DFT results

r²SCAN+rVV10 run on Ag2WS4 (I-42m, no. 121), elements: metals finished: formation energy of the most stable exchange antisite pair = 2.74 eV